compound, space group, theory, result
Cd2SeBr2, P3m1, HSE06+D3, calculated minimum direct band gap 1.43 eV; theoretical density 5.52 g/cc
PtSe2, Fd-3m, HSE06, calculated minimum direct band gap 1.59 eV
ordered K0.5Li0.5AlSb, P-6m2, HSE06, calculated minimum direct band gap 1.82 eV
α-ZrNI, Pmmn, HSE06, calculated minimum direct band gap 2.19 eV; calculated SOC-corrected band gap 2.02 eV